epitaxial Al0.25Ga0.75As constrained to the in-plane lattice of its GaAs(001) substrate, mean line of the regular As atoms inside the GaAs in a stack by PBEsol ΔSCF on HSE06 geometries (remark: one small model of the interface; the alloy is an ordered stand-in) → As 3d core-level shift vs. AsH3 gas (solid BE from the GaAs VBM, gas BE from the vacuum level) -7.94 eV
pseudomorphic In0.5Al0.5As on In0.5Ga0.5As(001), mean line of the regular As atoms inside the In0.5Ga0.5As in a stack by r2SCAN ΔSCF on HSE06 geometries (remark: one small model of the interface; the alloy is an ordered stand-in) → As 3d core-level shift vs. AsH3 gas (solid BE from the In0.5Ga0.5As VBM, gas BE from the vacuum level) -8.39 eV
SiO2/Si0.75Ge0.25(001) strained to Si, added As atom (bonded to 3 Si at 2.42 to 2.46 Å; 0.6 Å into the Si0.75Ge0.25 from the interface) at a Si dangling bond (backed by three Si) with As in place of the Si (charge 0; 0.6 Å into the Si0.75Ge0.25 from the interface) in a stack by r2SCAN ΔSCF on HSE06 geometries (remark: atoms' shifts narrowly missed their lab check; one small model of the interface; the alloy is an ordered stand-in) → As 3d core-level shift vs. AsH3 gas (solid BE from the Si0.75Ge0.25 VBM, gas BE from the vacuum level) -7.95 eV
epitaxial AlAs constrained to the in-plane lattice of its GaAs(001) substrate, mean line of the regular As atoms inside the AlAs in a stack by HSE06 ΔSCF (remark: one small model of the interface; includes this model's interface dipole) → As 3d core-level shift vs. AsH3 gas (solid BE from the GaAs VBM, gas BE from the vacuum level) -8.48 eV